DFT results

r2SCAN gives BaLa₂MnS₅(101) in I4/mcm, no. 140 (half a plane of S termination above S and La) a site-projected magnetic moment of the outermost Mn atoms of 4.00 μB. r2SCAN predicts that the (001) surface of Ba3AlO5 in I4/mcm (ending in half a plane of Ba2O over 2 O) has a site-projected magnetic moment of the outermost O atoms of 0.07 μB. r2SCAN predicts that the (101) surface of Rh2CrSn in I4/mmm (ending in half a plane of Cr over Rh) has a site-projected magnetic moment of the outermost Cr atoms of 3.68 μB. r2SCAN gives LaFe₂P₂(101) in I4/mmm, no. 139 (P termination above Fe) a site-projected magnetic moment of the outermost Fe atoms of 2.55 μB. r2SCAN gives FePd₂(103) in I4/mmm, no. 139 (FePd₂ termination above FePd₂) a site-projected magnetic moment of the outermost Pd atoms of 0.26 μB and a site-projected magnetic moment of the outermost Fe atoms of 3.37 μB. r2SCAN predicts that CmSi₂(001) in I4₁/amd, no. 141 (Si termination above Cm) has a sphere-integrated magnetic moment of the outermost Cm atoms of 6.83 μB. r²SCAN+rVV10 gives CrAsS₄(313̄) in C2/m, no. 12 (S (out of CrAsS₄) termination above CrAsS₃ (out of CrAsS₄) and CrAsS₄) a site-projected magnetic moment of the outermost Cr atoms of 0.83 μB. r²SCAN+U gives the (010) surface of KNiPO4·H2O in Pmn21 (ending in K over O) a site-projected magnetic moment of the outermost Ni atoms of 1.71 μB. r2SCAN gives the (0001) surface of MgRhF6 in R-3 (ending in half a plane of Mg over 3 F) a site-projected magnetic moment of the outermost Rh atoms of 0.54 μB. r2SCAN gives the (001) surface of HfFeP in Pnma (ending in Fe over P) a site-projected magnetic moment of the outermost Fe atoms of 2.76 μB. r²SCAN+U predicts that ZnMnSnF₆(101̄2) in P3̄1c, no. 163 (2 F termination above F) has a site-projected magnetic moment of the outermost Mn atoms of 4.11 μB. r²SCAN+U gives olivine FePO₄(101) (2 O termination above O) a site-projected magnetic moment of the outermost Fe atoms of 3.87 μB. r²SCAN+U gives the (100) surface of FeTi2O2(PO4)2 in P21/c (ending in half a plane of Fe over O) a site-projected magnetic moment of the outermost Fe atoms of 3.21 μB. r²SCAN+U gives the (001) surface of MgMnSi2O6 in C2/c (ending in O over O and SiO) a site-projected magnetic moment of the outermost Mn atoms of 4.14 μB. r2SCAN predicts that EuNiGe₂(110) in Cmcm, no. 63 (Eu termination above Ge) has a site-projected magnetic moment of the outermost Eu atoms of 6.82 μB. r²SCAN+U predicts that Sr₂Ni(SeO₃)₃(11̄0) in P1̄, no. 2 (O termination above SeO) has a site-projected magnetic moment of the outermost Ni atoms of 1.67 μB.